Computed values

HfPtO4 (I4_1md)
functional: hybrid DFT (HSE06)
calculated smallest direct gap: 2.841 eV

In2Ga3As5 (Imm2)
functional: DFT (r2SCAN)
volume: 24.9 Å³ per atom

Au2CuAlTe4 (Fmm2)
functional: DFT (r2SCAN)
density of states within about 0.4 eV of the Fermi level: 0.492 states/eV per atom

Pt5Ni4Ag (P4/mmm)
functional: r2SCAN+rVV10
remark: doubtful: it includes the strain energy of another functional's geometry
formation energy: -0.11 eV per atom

Nb2BiS6 (C2/m), -1% biaxial strain in the (001) plane
functional: PET-MAD-S 1.6 (machine-learned potential)
energy relative to the unstrained cell: 2.330 meV/atom
mean in-plane stress, positive in tension: -1.582 GPa

Co7Au (Fm-3m)
functional: BEEF-vdW
volume: 12.0 Å³ per atom

Sr8TiRuO12 (R-3)
functional: MACE-MPA-0 (machine-learned potential)
remark: without LO-TO splitting
highest zone-center phonon: 559 cm⁻¹

CrPt4CoP (P4/mmm)
functional: DFT (r2SCAN)
magnetic moment: 0.75 μB per atom

CaPbMo2O8 (I-4)
functional: DFT (PBEsol)
volume: 13.8 Å³ per atom

Mg4ZnS4Se (R3m)
functional: SevenNet-0 (machine-learned potential)
volume: 23.2 Å³ per atom

ScCdGa (P-6m2), at the lattice parameters of ScAgGa
functional: DFT (PBEsol)
density of states within about 0.2 eV of the Fermi level: 0.639 states/eV per atom
mean Fermi velocity: 4.701 10⁵ m/s

CaCu2O3 (Pmmn), -3% uniaxial strain along [100]
functional: HISS
density of states within about 0.4 eV of the Fermi level: 0.194 states/eV per atom
energy relative to the unstrained cell: 6.140 meV/atom
uniaxial stress, positive in tension: -4.815 GPa

Pb4Sn3S7 (Imm2)
functional: DFT (PBEsol)
formation energy: -0.52 eV per atom

Cs2UO4 (Cmmm)
functional: DFT (r2SCAN)
remark: without LO-TO splitting
highest zone-center phonon: 693 cm⁻¹

Ta3V2CN4 (P3m1)
functional: PET-OMat-S (machine-learned potential)
elastic constant C44: 168.2 GPa
Poisson's ratio (Hill average): 0.236
longitudinal speed of sound in a polycrystal: 7.146 km/s
transverse speed of sound in a polycrystal: 4.201 km/s
elastic Debye temperature: 639.4 K

MnCoZn2 (I4/mmm)
functional: DFT (PBEsol)
lowest optical phonon at the zone centre (negative if imaginary): 180.5 cm⁻¹

RuPd3Ir2Si3 (Amm2)
functional: DFT (PBEsol)
density of states within about 0.2 eV of the Fermi level: 0.581 states/eV per atom
shear modulus (Hill average): 69.17 GPa
Young's modulus (Hill average): 188.9 GPa
Poisson's ratio (Hill average): 0.366
longitudinal speed of sound in a polycrystal: 5.254 km/s
transverse speed of sound in a polycrystal: 2.418 km/s

IrCoRhAl4 (Amm2)
functional: DFT (PBEsol)
density of states within about 0.2 eV of the Fermi level: 0.427 states/eV per atom

SrCa3Pt2Pd (R-3m), R-3m order with 25% unlike pairs
functional: hybrid DFT (HSE06)
remark: doubtful: it includes the strain energy of another functional's geometry
formation energy: -0.78 eV per atom

LiO3 (Imm2), +2.4% shear strain between [010] and [100]
functional: MS2
calculated band gap: 0.00 eV

BeSiSb2 (Fdd2)
functional: DFT (PBEsol)
volume: 24.3 Å³ per atom

YbPd2Pt (P4/mmm), +1.6% biaxial strain in the (001) plane
functional: DFT (r2SCAN)
remark: doubtful
mean Fermi velocity: 0.693 10⁵ m/s
mean in-plane stress, positive in tension: 2.671 GPa

TaV2Nb2Si10 (I4/mmm), at 5 GPa
functional: DFT (r2SCAN)
volume: 13.4 Å³ per atom

Nb2CoAl4 (Cm), (010)-layered antiferromagnetic order
functional: HSEsol
magnetic moment: 0.00 μB per atom